When rhombohedral dibismuth triselenide (-4.5% [0001] uniaxial strain, lateral dimensions fixed) is calculated with MVS, the calculated smallest direct gap is 0.741 eV. In the lab, unstrained Bi2Se3 (rhombohedral, R-3m) shows a band gap of 0.3 eV (single crystal).
When rhombohedral RhLi$_{2}$CsCl$_{6}$ (space group No. 148) is calculated with DFT-PBEsol, the softest optical mode frequency at q = 0 (negative if unstable) is 37.70 cm⁻¹, the average high-frequency dielectric constant is 3.120, the direction-averaged n(0) is 1.766 and the double refraction (n$_{e}$ − n$_{o}$) is -0.167.
We ran DFT-r2SCAN on orthorhombic CdFe$_{3}$ (space group No. 65) and found that its calculated band gap E$_{g}$ is 0.00 eV.
When cubic TiNi$_{4}$Ge$_{3}$ (space group No. 229) is calculated with DFT-r2SCAN, the enthalpy of formation is -0.20 eV per atom.
We ran DFT-r2SCAN on trigonal AcLi$_{2}$NaP$_{2}$ (space group No. 164) and found that its low-frequency dielectric constant is 22.1.
We ran SCAN+rVV10 on hexagonal ReSnS$_{2}$Se$_{2}$ (space group No. 187) and found that its cell volume per atom is 21.6 Å3/atom.
When tetragonal InCoSc$_{2}$ (space group No. 123) is calculated with v2-sregTM, the electronic DOS in a window of about ±0.2 eV centered on the Fermi energy is 0.454 states/eV per atom, the mean magnitude of the group velocity on the Fermi surface is 4.530 10⁵ m/s, the spin polarization P close to the Fermi level is 6.23 % and the highest spin magnetic moment among all atomic sites is 1.298 μB.
We ran DFT (LDA) on monoclinic In$_{2}$SSe$_{2}$ (space group No. 9) and found that its cell volume per atom is 26.9 Å3/atom.
We ran DFT-HSE06 on tetragonal CuNiRh (space group No. 99) and found that its net magnetization is 0.71 Bohr magnetons per atom.
We ran DFT-PBEsol on Mn (space group Pm-3n) and found that its electronic DOS in a window of about ±0.4 eV centered on the Fermi energy is 1.631 states/eV per atom.
When Ba2ZnF6 (space group P-3m1) is calculated with DFT-PBEsol, the softest optical mode frequency at q = 0 (negative if unstable) is -66.31 cm⁻¹, the average high-frequency dielectric constant is 2.773, the direction-averaged n(0) is 1.665 and the double refraction (n$_{e}$ − n$_{o}$) is -0.001.
We ran mTASK on MgMn3Se2Te2 (space group P3m1) (at 8 GPa) and found that its net magnetization is 1.74 Bohr magnetons per atom.
When orthorhombic AgRbCs$_{2}$F$_{4}$ (space group No. 71) is calculated with PET-MAD-S 1.6 (machine-learned potential), the enthalpy of formation is -2.41 eV per atom.
When monoclinic Cd$_{3}$PbSe$_{4}$ (space group No. 8) is calculated with DFT (LDA), the hole eff. mass (directional harmonic avg.) is 0.551 mₑ.
We ran DFT-PBEsol on ZnAlPSe (space group R3m) (remark: doubtful) and found that its conduction-band effective mass is 0.14 mₑ.
We ran DFT-r2SCAN on ZnSnTeO6 (space group P312) (on the lattice of CdSnTeO6) and found that its calculated smallest direct gap is 1.998 eV.
When tetragonal ordered Zr$_{0.5}$Ti$_{0.5}$PtSi (space group No. 115) (-2.4% equibiaxial strain in (100), other strain components zero) is calculated with DFT-r2SCAN, the nearest-neighbor distance averaged over all atoms is 2.526 Å, the shortest Pt–neighbor distance in the first coordination shell is 2.491 Å and the longest Pt–X distance (X = first-shell neighbor) is 2.614 Å.
We ran HSE06+D3(BJ) on Te2Se (space group R3m) (at 0.5 GPa) and found that its calculated band gap E$_{g}$ is 0.66 eV.
We ran DFT-PBEsol on In2H2O2SeS (space group Pm) (remark: doubtful) and found that its low-frequency dielectric constant is 10.2.
We ran MS0 on Sr2LuSbO6 (space group C2/m) (remark: doubtful) and found that its hole eff. mass (directional harmonic avg.) is 1.403 mₑ.
When PtS2Cl2 (space group C2/m) (+1.6% uniaxial strain along [010]) is calculated with vdW-DF3-opt2, the strain energy is 1.531 meV/atom and the σ$_{uniaxial}$ (tensile > 0) is 1.611 GPa.
When Cu2CdSnSeTe3 (space group Cm) (+3% uniaxial strain along [010]) is calculated with DFT-r2SCAN, the softest optical mode frequency at q = 0 (negative if unstable) is 44.81 cm⁻¹.
When rhombohedral AlMg$_{2}$B$_{6}$ (space group No. 166) is calculated with DFT-HSE06 (remark: doubtful: it includes the strain energy of another functional's geometry), the enthalpy of formation is -0.13 eV per atom.
When orthorhombic ordered Mg$_{0.75}$Zn$_{0.25}$O (space group No. 65) (under biaxial strain of +3.6% in the (001) plane) is calculated with rigid-ion Morse (force field), the cell volume per atom is 9.9 Å3/atom.
We ran SevenNet-l3i5 (machine-learned potential) on rhombohedral Al$_{2}$C$_{3}$N$_{6}$ (space group No. 167) (remark: without LO-TO splitting) and found that its maximum zone-center phonon frequency (no LO-TO splitting) is 2394 cm⁻¹.
When laitakarite (Bi4Se3) (space group R-3m) (-3% uniaxial strain along [1-100]) is calculated with rVV10 (remark: without LO-TO splitting), the maximum zone-center phonon frequency (no LO-TO splitting) is 156 cm⁻¹.
When Pt3Al (space group Pm-3m) (-2.4% biaxial strain in the (001) plane) is calculated with MEAM (force field), the softest optical mode frequency at q = 0 (negative if unstable) is 122.7 cm⁻¹.
We ran DFT-PBEsol on hexagonal close-packed elemental rhodium and found that its Debye temperature (elastic) is 431.8 K. In experiments on Rh (phase not stated), the Debye temperature is 480 K (mostly from low-temperature calorimetry).
When rhombohedral ordered In$_{0.75}$Ga$_{0.25}$As$_{0.25}$Sb$_{0.75}$ (space group No. 160) is calculated with DFT (LDA), the enthalpy of formation is -0.12 eV per atom.
We ran DFT-r2SCAN on Na2HgSiS3Se (space group Cm) and found that its conduction-band effective mass is 0.24 mₑ.
When cubic Al$_{7}$Nb (space group No. 225) is calculated with PET-OMat-S (machine-learned potential), the G$_{Hill}$ is 28.72 GPa, the Hill-averaged Young's modulus is 77.75 GPa, the C11 is 128.7 GPa, the C12 is 68.33 GPa, the C44 is 27.78 GPa and the isotropic Poisson ratio (VRH) is 0.353.
When rhombohedral CdPt$_{2}$Ba (space group No. 166) is calculated with DFT-r2SCAN, the ρ$_{calc}$ is 10.24 g/cm3, the nearest-neighbor distance averaged over all atoms is 2.821 Å, the lattice constant a is 4.697 Å, the unit-cell parameter c is 16.30 Å and the mean distance d$_{avg}$ of the 7 nearest atoms from the Pt site is 2.815 Å.